Simulation summary

Al(C2H5)F adsorbed on Al-terminated RuAl(100) by rev-vdW-DF2 (remark: this method missed its lab check) => E_f (vs. Al(s), CH4(g), HF(g), H2(g)) -0.90 eV
hydrogen interstitial defect in a-In-Zn-O, In/Zn = 1/3, mean over sites, Fermi level at the conduction band minimum, against ½H2 by r²SCAN (remark: a learned potential made the glass; not checked against measurements; some of its traps are shallow in r2SCAN, and may ionise in a larger cell) => charged-state formation energy (q = -1) 1.28 eV, formation energy E_f of the -1 charge state (-1 state restricted to the hydride) 1.49 eV
CH3CH2C–NiSi(010) adsorption system (nickel/silicon surface termination, Miller indices in the b < a < c setting) by RPBE//rev-vdW-DF2 (remark: the same calculation in rev-vdW-DF2 missed its lab check) => E_f (vs. CH4(g), H2(g)) 2.86 eV
N dopant at the O site of amorphous Ga-Zn-O with cation ratio Ga:Zn = 1:1, at an O site originally bonded to Ga at 1.84 Å, Ga at 1.89 Å, Zn at 1.91 Å, Fermi level at the conduction band minimum, against ½N2 and ½O2 by DD-PBE0 (remark: a learned potential made the glass; not checked against measurements, and a related check on crystals missed; one site in one model) => charged-state formation energy (q = +1) 6.41 eV, charged-state formation energy (q = -1) 2.67 eV
Si-terminated IrSi(011) slab (axes b < a < c) carrying adsorbed PF by rev-vdW-DF2 (remark: this method missed its lab check) => reaction energy to form it from the gases HF, PH3 and H2 -1.57 eV
SiF2N(CH3)2 adsorbed on Si-terminated MnP-type RhSi(011) (axes b < a < c) by rev-vdW-DF2 (remark: this method missed its lab check) => formation energy with gas-phase CH4, NH3, SiH4, HF and H2 molecules as reference -3.22 eV
F on O's site in amorphous In-Ga-Zn oxide (In:Ga:Zn = 1:1:4), mean over sites, Fermi level at the conduction band minimum, against ½F2 and ½O2 by HSE (remark: a learned potential made the glass; not checked against measurements) => charged-state formation energy (q = +1) -0.78 eV
interstitial F in amorphous Ga-Zn oxide (Ga:Zn = 1:2), at a site where it rests at charge -1 as a fluoride ion, with F bonded to Ga at 2.01 Å, Ga at 2.11 Å, Zn at 2.28 Å, Fermi level at the conduction band minimum, against ½F2 by r²SCAN (remark: a learned potential made the glass; not checked against measurements; one site in one model) => charged-state formation energy (q = -1) -2.85 eV
BH2* on Mo(110) by r2SCAN+rVV10//rev-vdW-DF2 (remark: the same calculation in rev-vdW-DF2 missed its lab check) => E_f (vs. BH3(g), H2(g)) -2.66 eV
CH3CH2CH2CH2* on Co(0001) by optB88-vdW//rev-vdW-DF2 (remark: the same calculation in rev-vdW-DF2 missed its lab check) => E_f (vs. CH4(g), H2(g)) 2.09 eV
atomic O adsorbed on Mo/Si-terminated tetragonal MoSi2(110) by r2SCAN+rVV10//rev-vdW-DF2 (remark: the same calculation in rev-vdW-DF2 missed its lab check) => E_f (vs. H2O(g), H2(g)) -1.03 eV
F_O in a-Ga2O3, at an O site originally bonded to Ga at 1.82 Å, Ga at 1.91 Å, Ga at 1.95 Å, Fermi level at the conduction band minimum, against ½F2 and ½O2 by r²SCAN (remark: a learned potential made the glass; not checked against measurements; one site in one model; the ion has left its site, so it's more like an interstitial near a neutral vacancy) => charged-state formation energy (q = -1) 0.67 eV
SiHBr adsorbed on the Si-terminated C54 TiSi2(111) surface by r2SCAN+rVV10//rev-vdW-DF2 (remark: the same calculation in rev-vdW-DF2 missed its lab check) => reaction energy to form it from the gases SiH4, HBr and H2 -1.39 eV
oxygen vacancy (V_O) close to the interface between amorphous Al2O3 and amorphous SiO2, 4.5 Å into the amorphous SiO2 from interface 2, at a site bonded to 2 Si, Fermi level at the VBM of amorphous Al2O3, against O2 molecules by r²SCAN (remark: one site in one model; not checked against measurements) => ΔH_f (q = +1) 3.54 eV, ΔH_f (q = 0) 5.75 eV
interstitial H near the interface of Hf0.5Zr0.5O2/SiO2 on Si(001), 1.5 Å into the amorphous Hf0.5Zr0.5O2 from interface 3, the second interface of SiO2 with Hf0.5Zr0.5O2, bonded to 1 O at charge +1, bonded to 1 Hf at charge -1, Fermi level at the VBM of Si, against H2 molecules by HSE (remark: one site in one model; not checked against measurements) => ΔH_f (q = +1) 0.31 eV, ΔH_f (q = 0) 2.57 eV, ΔH_f (q = -1) 1.96 eV
Si vacancy near the interface of SiO2 on Si(001) under 1.5% biaxial tension, 2.1 Å into the Si from interface 1, at a site bonded to 4 Si, Fermi level at the VBM of Si, against Si by HISS (remark: one site in one model; the defect moves or rebonds away from this site; includes a wider rearrangement of the stack; a lower state of another sort isn't counted; not checked against measurements) => ΔH_f (q = -2) 5.14 eV